First-principles data

Crystal	Symmetry	Case	Method	Remark	Fermi contact hyperfine coupling of ⁵³Cr [MHz]	Anisotropic hyperfine constant b of ⁵³Cr (A∥ = a + 2b) [MHz]
beta-Si3N4	P63/m	Cr on Si's site, charge -2, spin 2, about Cs symmetry, nucleus: Cr with 4 N at 1.94 to 2.00 Å, part of the defect and with the most spin	DD-PBE0 on HSE06 geometries	transition-metal guests' couplings missed their lab check; the orbital term is left out, and may be large	23.1	5.19
diamond cubic Si	Fd-3m, #227	Al–Cr complex (Al_Si–Cr_i), charge 0, spin 5/2, about C3v symmetry, nucleus: Cr with 9 Si at 2.50 to 2.77 Å and 1 Al at 2.51 Å, part of the defect and with the most spin	PBEsol on HSE06 geometries	transition-metal guests' couplings missed their lab check; the orbital term is left out, and may be large	13.5	0.24